First-principles data

substitutional defect Ag_Te in an unsupported 2H-MoTe₂ sheet one monolayer thick | rev-vdW-DF2 (remark: a lower bound, as the guest's own compounds aren't counted; not checked against measurements) | formation energy when neutral (Mo-rich, with Ag from fcc Ag): 2.25 eV | formation energy when neutral (Te-rich, with Ag from fcc Ag): 2.51 eV
Mo(C₆H₆)₂ bound to the (001) face of β-Mo₂N terminated by both molybdenum and nitrogen | detailed balance with unit sticking on rev-vdW-DF2 (remark: this method missed its lab check on binding energies) | log10 of the desorption rate constant in s⁻¹ (200 °C): -1.3 | log10 of the desorption rate constant in s⁻¹ (300 °C): 1.9 | log10 of the desorption rate constant in s⁻¹ (400 °C): 4.2
the gas-phase dissociative electron attachment e⁻ + AcOtBu → (CH3)3COC(O)CH2⁻ + H, parent molecule: tert-butyl acetate | B2GP-PLYP-D3(BJ)//ωB97X-D3(BJ) (remark: not checked against measurements) | thermochemical threshold energy at 0 K: 2.49 eV
gaseous BFBr2, name: dibromofluoroborane | ωB97X-D3(BJ) | B-F distance: 1.313 Å | B-Br distance (center to ligand): 1.900 Å | Br-B-Br angle: 121 degrees | Br-B-F angle: 119 degrees
one Nb atom on free-standing pristine monolayer 1H-WSe2 | r2SCAN+rVV10 (remark: not checked against measurements; a trap on the path costs more to leave; assumes that the spin changes freely) | barrier to pass through the sheet from where it lands: 0.86 eV
free pair of neutral iron and barium atoms, lowest state found, referenced to the free atoms | scalar-relativistic Hartree-Fock (remark: not checked against measurements) | interaction energy (0.3 Å apart): 8882.7 eV | interaction energy (0.35 Å apart): 5987.7 eV | interaction energy (0.4 Å apart): 4200.7 eV | interaction energy (0.45 Å apart): 2989.7 eV | interaction energy (0.5 Å apart): 2132.1 eV | interaction energy (0.6 Å apart): 1155.0 eV
adsorbate-free Mo (110) facet, C atom (bonded to H, 2 C and Hf; one of 10 alike) of intact adsorbed HfCp2Cl2, coverage 0.89 × 10¹⁴ cm⁻² | r2SCAN on r2SCAN+rVV10 geometries (remark: at best metastable, as a reacted form is lower) | Bader charge of C (ground state): -0.16 e | range of the initial-state C 1s shifts over the like atoms (highest less lowest): 0.14 eV
gas-phase reaction Al(N(CH3)2)2F → AlH(N(CH3)2)F + CH3NCH2 | rev-vdW-DF2//PBE0-D3(BJ) (remark: not checked against measurements) | reaction enthalpy at 298 K: 150.5 kJ/mol
aqueous Ge–Si oxidation reaction between H₂O₂ and the Ge(OH)₃–SiH₃ molecular cluster model of SiGe, 3 additional explicit water molecules, 1 M etchant, stepwise oxidation | LC-ωPBE-D3(BJ)/SMD//B3LYP-D4 (remark: this method missed its lab check; in ωB97M-V/SMD it lies below a neighboring minimum, so is no barrier from that side) | Gibbs energy of the fourth transition state relative to the separated reactants (Si-O breaks and H transfer, 25 °C): 48.7 kJ/mol
gaseous MoH3⁺, quintet, rearranged, cation of: molybdenum trihydride | ωB97X-D3(BJ) | harmonic wavenumber (mode 1 of 6 in ascending order): 358 cm-1 | harmonic wavenumber (mode 2 of 6 in ascending order): 406 cm-1 | harmonic wavenumber (mode 3 of 6 in ascending order): 806 cm-1 | harmonic wavenumber (mode 4 of 6 in ascending order): 1213 cm-1 | harmonic wavenumber (mode 5 of 6 in ascending order): 1991 cm-1 | harmonic wavenumber (mode 6 of 6 in ascending order): 3832 cm-1
CHOH adsorbed on Ru/Si-terminated CsCl-type RuSi(110) | RPBE//rev-vdW-DF2 (remark: the same calculation in rev-vdW-DF2 missed its lab check) | formation energy (against CH4(g), H2O(g) and H2(g)): 2.25 eV
pristine (010) facet of Pnma NiSi (smallest lattice constant b), C atom (bonded to 3 H and C; one of 3 alike) of intact adsorbed GaEt3, coverage 0.89 × 10¹⁴ cm⁻² | PBEsol ΔSCF on r2SCAN+rVV10 geometries (remark: its lab check passed, but had no case like this; the thin slab distorts; the surface is metastable, as it has a lower form; partly dissociated, with a bond stretched by over 18%; at best metastable, as a reacted form is lower) | core-level C 1s binding energy (from the Fermi level, calibrated to one measured line): 284.13 eV
α-PbO2-type TiO2 with 1 Be for Ti and 1 O vacancy in 16 formula units, lowest arrangement found, stress-free, space group P1 | r2SCAN+rVV10 (remark: not checked against measurements; the α-PbO2-type cell is partly reconstructed; the α-PbO2-type cell's phonons weren't tested) | mean bond length of Ti: 1.930 Å | effective coordination number of Ti: 5.3 | mean bond length of Be: 1.639 Å | effective coordination number of Be: 3.8
Ni₄LuAs₂ in P4₂/mnm, no. 136, r2SCAN-relaxed structure | HSE06 + Boltzmann transport with a constant mean free path (remark: the same calculation in r2SCAN missed its lab check; the mean Hall coefficient's sign depends on the scattering that is assumed; so anisotropic that a polycrystal's value can lie far from the mean) | ordinary weak-field Hall coefficient at 295 K (negative if electron-like) (field along a): -0.401 ×10⁻¹⁰ m³/C | ordinary weak-field Hall coefficient at 295 K (negative if electron-like) (field along c): -0.552 ×10⁻¹⁰ m³/C | ordinary weak-field Hall coefficient at 295 K (negative if electron-like) (averaged over directions): -0.451 ×10⁻¹⁰ m³/C
adsorbed CHC on Al-terminated RuAl(100) | rev-vdW-DF2 (remark: this method missed its lab check) | formation energy (against CH4(g) and H2(g)): 3.45 eV
amorphous Ga-Zn oxide (Ga:Zn = 1:1), O atom (bonded to 1 Ga and 2 Zn; 2.49 Å from the defect) at an O vacancy holding one H (charge -1; as H on metal; the missing O was bonded to 2 Ga and 1 Zn; nearest metals Ga at 1.9 Å, Zn at 1.9 Å, Ga at 2.4 Å, Zn at 3.2 Å and Ga at 3.3 Å) | r²SCAN (remark: such values missed their lab check; a learned potential made the glass; metals trap two of the electrons, and in HSE06 such forms are almost never as stable as charge +1) | quadrupole coupling C_Q of ¹⁷O: -4.01 MHz | field-gradient asymmetry η: 0.52
wurtzite Al₀.₇₅Sc₀.₂₅N alloyed with Ga at 8.33% of the cation sites, (0001) layer biaxially strained by +1%, one Al₃₂Sc₁₂Ga₄N₄₈ quasirandom cell, no configurational averaging | GGA-PBEsol (remark: not checked against measurements) | static permittivity perpendicular to c (at fixed strain): 9.90 | static permittivity along c (at fixed strain): 13.49
Y/Nb co-substituted ZrO₂ (monoclinic, P21/c) with cation fractions of 3.12% and 3.12%, respectively, 0 GPa, Zr₃₀YNbO₆₄ quasirandom supercell, single configuration | GGA-PBEsol (remark: not checked against measurements) | energy relative to the polar Pca21 phase: -49.7 meV per formula unit
non-crystalline SiC hydrogenated to 42 at.% H (cell formula Si₄₀C₄₄H₆₀), one Kr atom, lowest-energy site in one cell, centered 2.27 Å from the nearest atom of the pristine glass, shortest contact Kr–H 2.40 Å | PBE0-D3(BJ) on r2SCAN+rVV10 geometries (remark: not checked against measurements; the glass is a bond-switching model) | solution energy (from the free gas, negative if bound): 0.15 eV
Si-H bond cleavage in Si(GeH₃)₂F-H (SiGe cluster model) by aqueous OH⁻, extra explicit waters: 3, etchant: 1 M, mechanism: associative | ωB97M-V/SMD//B3LYP-D4 (remark: this method missed its lab check; in ωB97M-V/SMD it lies below a neighboring minimum, so is no barrier from that side) | Gibbs energy of the first transition state relative to the separated reactants (Si-O forms and 2 H transfers, 25 °C): 33.2 kJ/mol
transition state for the gas-phase protolysis reaction MoO₂Cl₂ + CH₃OH → MoO₂(CH₃O)Cl + HCl, S = 0 pathway | ωB97X-D3(BJ) | magnitude of the imaginary frequency: 681 cm-1 | total Hirshfeld charge on the first reactant's atoms: -0.07 e
gaseous SiCl2(OMe2), name: dichloro(dimethyl ether)silicon | ωB97M-V//ωB97X-D3(BJ) | change in the cation's energy on relaxing from the neutral's geometry: -0.87 eV
AlIn₃As₄ in P-43m, no. 215, Ru on the In site (Ru_In), chemically ordered alloy | r2SCAN+rVV10 | Bader charge of the Ru atom (defect charge +1): 0.16 e
bare W(110), reaction CoCp(CO)2 → C7H4CoO2* + H* (by C-H scission; CoCp(CO)2 = dicarbonyl(cyclopentadienyl)cobalt), 1.13 nm² cell, gas at 10 Pa | transition-state theory on optB88-vdW//r2SCAN+rVV10 (remark: r2SCAN+rVV10 missed its lab check on sticking probabilities; the adsorbed molecule has a nearly broken bond; with estimated vibrations) | log10 of the rate constant of the reaction from the adsorbed state in s⁻¹ (250 °C): 3.6
NH₂/NH-terminated β-Si₃N₄(0001) (6.0 NH₂ nm⁻², 6.0 NH nm⁻²), reaction N-HfCl2(NH2)* + NH3 → N-HfCl(NH2)2* + HCl (co-reactant's ligand exchange; following N-H* + HfCl4 → N-HfCl3* + HCl and then N-HfCl3* + NH3 → N-HfCl2(NH2)* + HCl; the grafted Hf is bonded to one N and three NH2 of the surface), A = 1.50 nm² per surface cell | r2SCAN+rVV10 (remark: not checked against measurements) | adsorption energy before reaction (negative if bound): -0.47 eV | reaction energy (from the separated reactants to the separated products): 1.32 eV | reaction energy (from the separated reactants to the adsorbed products, before desorption): -0.46 eV | desorption energy of the gaseous product: 1.78 eV
a-HfO₂ (6.7 OH/nm²), reaction PH3 → PH2* + H* (with the H going to the surface's O), 1.19 nm² supercell, gas pressure 10 Pa | transition-state theory on ωB97M-V//r2SCAN+rVV10 (remark: r2SCAN+rVV10 missed its lab check on sticking probabilities; one patch of a glass that a learned potential made; other bonds change too) | Arrhenius activation energy of the reaction from the adsorbed state (250 °C): 1.00 eV | log10 of the rate constant of the reaction from the adsorbed state in s⁻¹ (250 °C): 1.9 | log10 of the reverse rate constant in s⁻¹ (250 °C): 9.8 | log10 of the forward rate per site in s⁻¹, ignoring the reverse reaction (250 °C): -3.7
H–acac bond cleavage in adsorbed Hacac to give acac* and H* on the (111) face of Ir, Hacac: acetylacetone (enol), acac: acetylacetonate | r2SCAN+rVV10//rev-vdW-DF2 (remark: the same calculation in rev-vdW-DF2 missed its lab check) | activation barrier from the adsorbed reactant: 0.58 eV | energy of the transition state relative to the gas-phase reactant: -1.40 eV
elementary step SiF₂N(CH₃)₂* + * → N(CH₃)₂* + SiF₂* on Si-terminated CoSi₂(111) | r2SCAN+rVV10//rev-vdW-DF2 (remark: not checked against measurements) | reaction energy (each species adsorbed separately): 0.53 eV
amorphous-phase InGaZnO₄, reaction Ga-O + HF → Ga-F + H-O of one molecule with one Ga-O bond, local geometry of one site picked for a low-energy final state: 1.89 Å bond from the attacked Ga (5 O ligands) to the leaving O (bound to 2 Ga and 1 Zn, angles to the bond 96° and 149°) | PBE0-D3(BJ) on r2SCAN+rVV10 geometries (remark: a learned potential made the glass; the molecule falls apart with no barrier; the attacked bond doesn't fully break) | calculated gap of the cell at Γ (in the product): 3.32 eV
OH-terminated 4H-SiC(0001) (one OH per surface Si atom), band of the Si-O stretch of OH bonded to Si (mixed with the motion of the slab's own bonds; 2 modes per cell) at the reacting site before the step O-H* + SiMe3(NMe2) → O-SiMe3* + HNMe2, in-plane cell area of 1.0 nm² | rev-vdW-DF2 (remark: not checked against measurements; an idealized termination) | infrared intensity (per cell, field normal to the surface): 61 km/mol
H-terminated Si(100)-(2×1), one H per surface dimer atom, H2 adsorbed, 1.18 nm² supercell, gas pressure 10 Pa | transition-state theory on HSE06-D3(BJ)//r2SCAN+rVV10 (remark: not checked against measurements) | log10 of the equilibrium fractional coverage by the intact molecule, ignoring reactions (250 °C): -7.3
amorphous GaZnO_x (Ga/Zn = 1/2), Ga atom (neighbours O at 1.81, 1.86 and 1.87 Å; nearest metal Ga at 2.88 Å; 1.9 Å from the defect) at an O vacancy (charge +1; the missing O was bonded to 3 Ga; nearest metals Ga at 1.6 Å, Ga at 1.9 Å, Ga at 2.4 Å, Zn at 3.5 Å and Zn at 3.7 Å) | HSE06 on r2SCAN geometries (remark: a learned potential made the glass; this form is never the stable one in HSE06) | net s spin on the atom (in its PAW sphere): 0.048 electrons | net p spin on the atom (in its PAW sphere): 0.080 electrons | net d spin on the atom (in its PAW sphere): 0.016 electrons